First-principles data

1. Ba2AgSi (R3m), (11-20) slab, 4.6 Å film: HSE06 (remark: doubtful: it includes the strain energy of another functional's geometry) surface energy σ 0.50 J m⁻²
2. CaV2O6 (C2/c), (001) slab, 11.1 Å film: HSE12 CBM depth below vacuum 3.55 eV
3. V12AuGa3 (Pmmm), neutral Au-on-Ga antisite defect (Au_Ga) (site 1 of 2), 32-atom cell: PBEsol electronic DOS in a window of about ±0.4 eV centered on the Fermi energy 1.310 states/eV per atom
4. NaZr2VF11 (C2/m), Mo substitutional on vanadium (Mo_V), 1 in 4: r2SCAN+rVV10 net spin magnetisation per cell 11 Bohr magnetons, largest atomic spin magnetic moment 2.430 Bohr magnetons
5. Cs2CaI3Cl (Immm): WC electron effective mass 0.71 m_e
6. Rb2Be8AsP5 (P2/m): PBEsol formation energy from the elements -0.30 eV per atom
7. TaO2I (Cmcm), sheet, 1 layer: SCAN CBM depth below vacuum 4.79 eV
8. rhombohedral BaBiO3, Na substitutional on Bi (Na_Bi) (site 2 of 2), 1 in 8: SevenNet-0 (machine-learned potential) substitution energy 0.19 eV